First-principles data

Crystal	Symmetry	Case	Method	Remark	Result
AlH(CH3)2 adsorbed on (110)-oriented, Al/Ir-terminated IrAl after prior adsorption of 2.9 CH2CHCH2 per nm²	-	1.02 nm² cell	rev-vdW-DF2	-	net Bader charge on the adsorbate 0.36 e; work function change on adsorption 0.25 eV; highest harmonic wavenumber of the adsorbate 3006 cm-1
gaseous Te(OtBu)	-	name: (tert-butoxo)tellurium	ωB97M-V//ωB97X-D3(BJ)	not checked against measurements	adiabatic ionization energy 7.96 eV
amorphous In-Zn oxide (In:Zn = 2:1)	-	O atom (bonded to 4 In; 3.28 Å from the defect) at an O vacancy (charge +2; the missing O was bonded to 4 In; nearest metals In at 2.1 Å, In at 2.3 Å, In at 2.5 Å, In at 2.6 Å and In at 3.3 Å)	DFT-r2SCAN	such values missed their lab check; a learned potential made the glass	quadrupole coupling C_Q of ¹⁷O 2.21 MHz; field-gradient asymmetry η 0.45
clean a-Al2O3 surface	-	etch step NF3(g) → 2 F (each on 1 Al) + NF (on 2 Al and 2 O), with the surface's Al-O formed, and Al-O parted (NF3 breaking its N-F bond), 1.11 nm² cell	r2SCAN+rVV10	not checked against measurements; one patch of a glass that a learned potential made	activation barrier (from the adsorbed state) 0.14 eV; transition-state energy (relative to the separated reactants) -0.36 eV; reverse barrier 3.85 eV
hexagonal TaSi2	#180	P bound to the Ta vacancy, P next to 7 Si and 2 Ta, including the vacancy's formation, P taken from PH3 with release of H2, removed Ta referred to the pure element	r2SCAN+rVV10 on rescaled r2SCAN geometries	not checked against measurements	solution energy (without zero-point energy) 4.49 eV; solution energy (with zero-point energy from r2SCAN) 4.29 eV
quartz (SiO2)	#154	K_i-Al_Si complex, charge +1, spin 1/2, about C1 symmetry, nucleus: K with 8 O at 2.42 to 3.09 Å, part of the defect, 3.24 Å from the atom with the most spin	DD-PBE0 on HSE06 geometries	HSE06, which gave the structure, may spread the hole too far; the isotropic part lacks core polarization	isotropic ³⁹K hyperfine coupling a -0.26 MHz; axial ³⁹K hyperfine coupling b (A∥ = a + 2b) 0.06 MHz
wet-etch step in which aqueous F⁻ breaks the Sn-O bond of the SnO2 cluster model Sn(OH)3-OSn(OH)3	-	3 further explicit waters, etchant at 1 mol/L, a path on which the metal first binds the new group	r2SCAN-D4/SMD//B3LYP-D4	this method missed its lab check; includes the metal's uptake of water; the metal may hold too few waters; forms with a further bridge, which can be much lower, were left out	Gibbs energy of the first transition state relative to the separated reactants (Sn-F forms and H transfer, 25 °C) -75.9 kJ/mol; Gibbs energy of the intermediate relative to the separated reactants (with the bond whole and a new group other than water on the metal, 25 °C) -134.2 kJ/mol; Gibbs energy of the second transition state relative to the separated reactants (Sn-O breaks, 25 °C) -85.5 kJ/mol
HF2⁻-induced splitting of Si(OH)3-Ge(SiH3)3 (SiGe model cluster) at its Si–Ge bond under aqueous conditions	-	3 further explicit waters, etchant at 1 mol/L, associative path	PBE0-D3(BJ)/SMD//B3LYP-D4	this method missed its lab check	Gibbs energy of the reactant complex relative to the separated reactants (25 °C) 7.3 kJ/mol; Gibbs energy of the first transition state relative to the separated reactants (Si-F forms and H transfer, 25 °C) 51.7 kJ/mol; Gibbs energy of the first intermediate relative to the separated reactants (adduct, 25 °C) 28.3 kJ/mol; Gibbs energy of the second intermediate relative to the separated reactants (with the bond broken and a new group on the center, 25 °C) -17.0 kJ/mol; Gibbs energy of the third transition state relative to the separated reactants (H transfer, 25 °C) 7.8 kJ/mol; Gibbs energy of the product complex relative to the separated reactants (25 °C) -71.2 kJ/mol
Ru interstitial in a-As2Se3	-	charge +1, Fermi level at mid-gap, mean over cells' lowest sites	r2SCAN+rVV10 on r2SCAN geometries	not checked against measurements; a learned potential made the glass; the guest binds to a flaw of the glass in some cells	solution energy (against bulk Ru) 0.07 eV; solution energy (against a free Ru atom) -6.60 eV
HfO2	Pca21	Mg on Hf's site next to Ta on Hf's site, charge 0, spin 1/2, about C1 symmetry, nucleus: Hf with 7 O at 2.02 to 2.26 Å, 2.24 Å from the atom with the most spin	DD-PBE0 on HSE06 geometries	this charge is never the stable one; the electron may be partly the host's own; the isotropic part lacks core polarization	isotropic ¹⁷⁷Hf hyperfine coupling a -15.2 MHz; axial ¹⁷⁷Hf hyperfine coupling b (A∥ = a + 2b) 0.30 MHz
Ge(111) surface with each topmost Ge atom bonded to one H atom	-	etch step (*Ge)GeH2F → *GeH + GeHF(g) (GeHF leaving), 1.25 nm² cell	r2SCAN+rVV10	-	Ge-H distance at the transition state (a bond that the reaction forms) 1.98 Å; Ge-H distance at the transition state (a bond that the reaction breaks) 1.72 Å; Ge-Ge distance at the transition state (a bond that the reaction breaks) 2.51 Å; lower bound on the transition state's imaginary frequency 407 cm-1
bare Cu(111)	-	Cl atom (bonded to 2 Al) of intact adsorbed Al2Cl6, coverage 1.14 per nm²	PBEsol ΔSCF on r2SCAN+rVV10 geometries	its lab check passed, but had no case like this; partly dissociated, with a bond stretched by over 18%; at best metastable, as a reacted form is lower	core-level Cl 2p3/2 binding energy (from the Fermi level, calibrated to one measured line) 199.97 eV
hydroxyl-covered anatase TiO2(001) with a terminal OH density of 4.7 × 10¹⁴ cm⁻²	-	C atom (in C4H11O3Ti; bonded to 2 H, O and C; one of 2 alike) of the adsorbed product of the step O-Ti(OEt)3* + H2O → O-Ti(OH)(OEt)2* + EtOH (earlier: Ti(OEt)4 monomer binds at O-H and loses OEt as EtOH), coverage 0.78 per nm²	r2SCAN ΔSCF on r2SCAN+rVV10 geometries	its lab check passed, but had no case like this; the real surface's full reconstruction is left out; the product may have lower forms	core-level C 1s binding energy (from the vacuum level of the adsorbate-free surface, calibrated to one measured line) 291.53 eV
amorphous Ga-Zn oxide (Ga:Zn = 1:2)	-	Zn atom (bonded to 4 O; 2.54 Å from the defect) at interstitial H (charge +1; as a hydroxyl; nearest metals Ga at 2.5 Å, Zn at 2.5 Å, Zn at 2.8 Å, Ga at 3.0 Å and Zn at 3.3 Å)	DFT-r2SCAN	such values missed their lab check; a learned potential made the glass; includes a lasting rearrangement of the glass	quadrupole coupling C_Q of ⁶⁷Zn -16.3 MHz; field-gradient asymmetry η 0.89
Re interstitial in a-Ir45Ta55	-	relaxed from the largest voids, mean over sites	DFT-r2SCAN	not checked against measurements; a learned potential made the glass	solution energy (against bulk Re) 0.61 eV; solution energy at the easiest hop's saddle (against bulk Re) 2.19 eV
Si_W in a-Ni55W45	-	mean over sites	RPBE on r2SCAN geometries	not checked against measurements; a learned potential made the glass; only 1 site gave a value	substitution energy (against bulk Si and bulk W) -0.72 eV